First-principles data

Calculations on the Y_Hf-Zr_Hf associate in o-HfO2 (space group Pca21, No. 29) with hybrid DFT (HSE06) yield a pair binding energy for E_F at midgap (positive if bound) of 0.01 eV, a pair binding energy for E_F at the CBM (positive if bound) of -0.40 eV and a pair binding energy for neutral pair from neutral constituents (positive if bound) of 0.00 eV.